First-principles data

amorphous InGaZnO4 (a-InGaZnO4), In atom (neighbours O at 2.10, 2.11, 2.13 and 2.33 Å; H at 1.81 Å; nearest metal Ga at 2.91 Å; 1.81 Å from the defect) at interstitial H (charge -1; as H on metal; nearest metals In at 1.8 Å, In at 2.0 Å, Ga at 3.0 Å, Ga at 3.0 Å and In at 3.1 Å) by r2SCAN meta-GGA (remark: such values missed their lab check, which had only other elements; a learned potential made the glass; usually not the lowest form at this charge; includes a lasting rearrangement of the glass) => quadrupole coupling constant C_Q of ¹¹⁵In -169 MHz, electric field gradient asymmetry parameter 0.54
bare Ru(0001), reaction Ru(tmm)(CO)3 → Ru(tmm)(CO)2* + CO* (Ru(tmm)(CO)3 = tricarbonyl(trimethylenemethane)ruthenium) at a full inhibitor layer of isopropanol (bound by iPrOH → C3H7O* + ½ H2; 3.8 per nm²), less one molecule per cell,, 1.57 nm² cell by r²SCAN+rVV10 (remark: not checked against measurements; an unconfirmed saddle; the inhibitors move aside, over an unknown barrier) => transition-state energy referenced to the reactants at infinite separation -2.91 eV, ΔE‡ (from the adsorbed state) 0.26 eV, ΔETS = ETS(with inhibitor) − ETS(without inhibitor), best site on each surface 1.03 eV
low-density non-crystalline SiO2, one Xe atom, closest guest–host pair Xe···O at 3.03 Å, in one cell's bottleneck, bounded by a ring of 8 Si plus 8 O and centred 2.7 Å from the nearest atom of the glass without the guest by r²SCAN+rVV10 (remark: not checked against measurements; the glass is a bond-switching model) => gas permeation barrier, taken as the maximum insertion energy along the easiest path through the glass with respect to the free gas 0.40 eV, migration barrier from the lowest-energy site to the highest saddle point on the most favorable path through the glass 0.80 eV, zero-point vibrational energy correction to the permeation barrier height 0.01 eV
hydroxyl-covered monoclinic HfO2(-111) with OH densities of 2.3 nm⁻² (terminal) and 2.3 nm⁻² (bridging), Hf atom (in HHfI2O; bonded to O and 2 I, and to 3 O of the surface) of the adsorbed product of the step O-HfI3* + H2O → O-HfI2(OH)* + HI (earlier: HfI4 binds at O-H and loses I as HI), coverage 0.76 × 10¹⁴ cm⁻² by HSE06 ΔSCF on r²SCAN+rVV10 geometries (remark: its lab check passed, but had no case like this; its calibration, in a metal, may not carry over; the product may have lower forms; less sure for a transition metal in a compound) => Hf 4f7/2 core-level binding energy (CLBE, from the surface's pre-adsorption vacuum level, aligned to one measured peak) 21.90 eV